Computed values

Compound, System, Functional, Remark, "Lowest unoccupied level of the slab (after the step, with any gaseous product gone, relative to vacuum) [eV]"
"Ge(111), with one H on each top Ge atom", "etch step (*Ge)SiI3 + HCl(g) → *GeH + SiI3Cl(g) (HCl breaking the last Si-Ge back bond), 1.25 nm² cell", r2SCAN+rVV10, "its k-points omit Γ, so the gap may be too wide", -3.20
H-terminated Si(100)-(2×1) (one H per dimer atom), "etch step (*Si)2(*SiH)Si• + HBr(g) → (*Si)2(*SiH)SiBr + H(g) (the dangling bond taking Br from HBr), supercell cross-section 1.18 nm²", HSE06-D3(BJ)//r2SCAN+rVV10, "its k-points omit Γ, so the gap may be too wide", -3.61
hydroxylated α-Al2O3(0001) slab carrying 15.3 bridging OH groups per square nanometre, "reaction O-H* + O-Ta(NtBu)(NEt2)2* → (O)2Ta(NtBu)(NEt2)* + HNEt2 (later ligand exchange; following O-H* + Ta(NtBu)(NEt2)3 → O-Ta(NtBu)(NEt2)2* + HNEt2; the grafted Ta is bonded to one O and two OH of the surface), slab area 1.37 nm² per cell", HSE06-D3(BJ)//r2SCAN+rVV10, -, -1.04
"OH/H-terminated Si0.5Ge0.5(100) (OH on Si and H on Ge in each dimer, alternating sides of the row)", "etch step (*Ge)2(*GeH)Si(OH) + H2O(g) + H2O(g) → (*Ge)2Si(OH)2 + *GeH2 + H2O(g) (H2O breaking the Si-Ge dimer bond, with a second H2O as the proton's relay), cleavage of the 2.46 Å bond of the Si initially coordinated by O at 1.66 Å and Ge at 2.39, 2.39 and 2.46 Å, cell area 1.22 nm²", r2SCAN+rVV10, "its k-points omit Γ, so the gap may be too wide; one random arrangement of the alloy", -3.42